Calculated properties

compound & case & theory & remark & result \\
\hline
(0001) surface of ruthenium carrying 1.0 F per nm² on the terrace & etch step *RuO3 + *F → RuO3F(g) (the Ru is an adatom, and takes F from the terrace), in-plane supercell area: 1.01 nm2 & rev-vdW-DF2//r2SCAN+rVV10 & not checked against measurements; a structure isn't fully relaxed; its electronic state is in doubt; other bonds change too; the open-shell product is less sure & desorption energy of the volatile product 5.13 eV \\
hydroxylated monoclinic HfO2(001), with 7.6 bridging OH per nm² & reaction O-H* + WF6 → O-WF5* + HF (first ligand exchange), computational cell spanning 1.06 nm^2 & HSE06-D3(BJ)//r2SCAN+rVV10 & not checked against measurements; includes a rearrangement after desorption; other bonds change too & E_des of the gas-phase product -1.04 eV \\
α-cristobalite SiO2(101) terminated by 4.9 non-geminal single silanol groups per nm² & reaction O-Hf(NEtMe)3* + AcOH → O-Hf(NEtMe)2(OAc)* + HNEtMe (co-reactant's ligand exchange; following O-H* + Hf(NEtMe)4 → O-Hf(NEtMe)3* + HNEtMe; the grafted Hf is bonded to one O and one OH of the surface), 1.63 nm² simulation cell & ωB97M-V//r2SCAN+rVV10 & not checked against measurements; includes a rearrangement after desorption; other bonds change too & desorption energy of the gas-phase product -0.27 eV \\
Ge(100)(2×1) with two H atoms per dimer (one on each Ge) & etch step (*Ge)GeF3 + HCl(g) → *GeH + GeClF3(g) (HCl breaking the last Ge-Ge back bond; once the site has reacted with 2 HF), lateral cell size: 1.28 nm² & r2SCAN+rVV10 & not checked against measurements; a better way to the gas may need less; may include the relief of strain in an etched pit; other bonds change too & desorption energy E_des of the volatile product 0.43 eV \\
Si(100)(2×1) with two F atoms per dimer (one on each Si) & etch step (*Si)2(*SiF)Si• + Br2(g) → (*Si)2(*SiF)SiBr + Br(g) (the dangling bond taking Br from Br2), lateral cell size: 1.18 nm² & rev-vdW-DF2//r2SCAN+rVV10 & not checked against measurements; other bonds change too & desorption energy E_des of the volatile product 1.70 eV \\
Si(001) surface with a 2×1 surface unit cell and Cl termination & reaction GeH4(g) + Cl* → GeH3* + HCl(g) (exchange with a surface group; the two bonds swap partners) at a surface Ge atom next to Si, 2.36 nm² simulation cell & rev-vdW-DF2//r2SCAN+rVV10 & not checked against measurements; includes a rearrangement after desorption & desorption energy of the gas-phase product -0.17 eV \\
(110) surface of niobium carrying 4.9 Cl per nm² on the terrace & etch step *NbO + *Cl → NbOCl(g) (the Nb is an adatom, and takes Cl from the terrace), in-plane supercell area: 1.23 nm2 & rev-vdW-DF2//r2SCAN+rVV10 & not checked against measurements; the open-shell product is less sure & desorption energy of the volatile product 5.46 eV \\
otherwise clean Si(001)-(2×1) with one C substituent in the nearest equivalent top site unbonded to the site & reaction H* + H* → H2(g) (recombinative desorption) at neighbouring atoms of two dimers in one row (Si-H and Si-H), 2.36 nm² simulation cell & HSE06-D3(BJ)//r2SCAN+rVV10 & not checked against measurements; a bare dimer is flat rather than buckled in some state; a state with two lone dangling bonds may have a lower, spin-polarized form; includes a rearrangement after desorption & desorption energy of the gas-phase product -0.15 eV \\
(110) surface of molybdenum carrying 3.6 Br per nm² on the terrace & etch step *MoBr3 + *Br → MoBr4(g) (the Mo is an adatom, and takes Br from the terrace), in-plane supercell area: 1.12 nm2 & rev-vdW-DF2//r2SCAN+rVV10 & not checked against measurements; the open-shell product is less sure & desorption energy of the volatile product 6.13 eV \\
(111) surface of gold carrying 0.9 Br per nm² on the terrace & etch step *Au + *Br → AuBr(g) (the Au is an adatom, and takes Br from the terrace), in-plane supercell area: 1.16 nm2 & rev-vdW-DF2//r2SCAN+rVV10 & not checked against measurements & desorption energy of the volatile product 2.33 eV \\
β-Si3N4(0001), surface coverage 6.0 NH2 nm⁻² and 6.0 NH nm⁻² & reaction N-H* + Mo(NtBu)2(NMe2)2 → N-Mo(NtBu)2(NMe2)* + HNMe2 (first ligand exchange), 1.50 nm² simulation cell & r2SCAN+rVV10 & not checked against measurements; includes a rearrangement after desorption & desorption energy of the gas-phase product -0.12 eV \\
hydroxylated α-Al2O3(0001) surface (15.3 bridging OH nm⁻²) & reaction O-H* + (O)2MoCl3* → (O)3MoCl2* + HCl (later ligand exchange; following O-H* + MoCl5 → O-MoCl4* + HCl and then O-H* + O-MoCl4* → (O)2MoCl3* + HCl; the grafted Mo is bonded to two O and one OH of the surface), 1.37 nm² simulation cell & RPBE//r2SCAN+rVV10 & not checked against measurements & desorption energy of the gas-phase product 0.11 eV \\
non-crystalline InGaZnO4 with 6.9 surface OH per nm² & reaction O-H* + O-W(NtBu)2(NMe2)* → (O)2W(NtBu)2* + HNMe2 (later ligand exchange; following O-H* + W(NtBu)2(NMe2)2 → O-W(NtBu)2(NMe2)* + HNMe2; the grafted W is bonded to one O and one OH of the surface), 1.16 nm² simulation cell & rev-vdW-DF2//r2SCAN+rVV10 & not checked against measurements; includes a rearrangement after desorption; one patch of a glass that a learned potential made & desorption energy of the gas-phase product -0.33 eV \\
GaN(10-10), with one F on each top Ga and one H on each top N & etch step *GaF + *N + HF(g) + H2O(g) → *GaF-F + *N-H + H2O(g) (HF splitting its H-F bond over GaF and N, with H2O as the proton's relay), in-plane supercell area: 0.99 nm2 & r2SCAN+rVV10 & not checked against measurements; includes a rearrangement after desorption & desorption energy of the volatile product -0.59 eV \\
otherwise H-covered GaN(0001), with one In atom in the nearest like top site that isn't bonded to the site & reaction NH3(g) + CH3* → NH2* + CH4(g) (exchange with a surface group; the molecule's H atom bonds to the surface group's C atom, and the rest of the molecule stays on the surface) at a surface Ga atom, H on three top atoms in four, a neighbouring Ga bears H, 1.05 nm² cell & r2SCAN+rVV10 & not checked against measurements; includes a rearrangement after desorption & desorption energy of the gas-phase product -0.11 eV \\
hydroxylated monoclinic ZrO2(001), with 7.5 bridging OH per nm² & reaction O-H* + HfCp(NMe2)3 → O-Hf(C5H5)(NMe2)2* + HNMe2 (first ligand exchange), computational cell spanning 1.07 nm^2 & HSE06-D3(BJ)//r2SCAN+rVV10 & not checked against measurements; includes a rearrangement after desorption & E_des of the gas-phase product -0.23 eV \\
Re(0001) with 1.0 Cl per nm² on its terrace & etch step *ReCl4 + *Cl → ReCl5(g) (the Re is an adatom, and takes Cl from the terrace), 1.05 nm² cell & rev-vdW-DF2//r2SCAN+rVV10 & not checked against measurements; a structure isn't fully relaxed; the open-shell product is less sure & E_des of the product from its lowest-energy adsorbed state found 5.28 eV \\
unmodified anatase TiO2(101) & etch step *OH + *OH → *O + H2O(g) (H2O forming from OH and a neighbouring OH; once the site has reacted with 2 HF), in-plane supercell area: 1.16 nm2 & RPBE//r2SCAN+rVV10 & not checked against measurements; a better way to the gas may need less & desorption energy of the volatile product 0.11 eV \\
AlN(0001) face with θ_NH2 = 3/4 and θ_NH3 = 1/4 on the topmost Al sites & etch step *Al + *NH2 + HCl(g) → *Al-Cl + NH3(g) (HCl turning NH2 into NH3), lateral cell size: 1.00 nm² & r2SCAN+rVV10 & not checked against measurements; a better way to the gas may need less; other bonds change too; the polar slab has an unscreened field & desorption energy E_des of the volatile product 2.15 eV \\
clean MgO(100) & etch step *OH + *OH → *O + H2O(g) (H2O forming from OH and a neighbouring OH; once the site has reacted with 2 HCl), lateral cell size: 1.41 nm² & r2SCAN+rVV10 & not checked against measurements; includes a rearrangement after desorption & desorption energy E_des of the volatile product -0.05 eV \\